Calculated properties

Task: estimate the DD-PBE0 on HSE06 geometries result for Si on As's site next to Zn on Ga's site in zinc-blende GaAs in F-43m (charge -1, spin 1/2, about C3v symmetry, nucleus: As with 1 Zn at 2.43 Å and 3 Ga at 2.43 to 2.44 Å, 4.02 Å from the atom with the most spin, mean of 3 alike).
Answer: quadrupole coupling constant e²qQ/h of ⁷⁵As -51.9 MHz and Voronoi spin population of the atom 0.035 electrons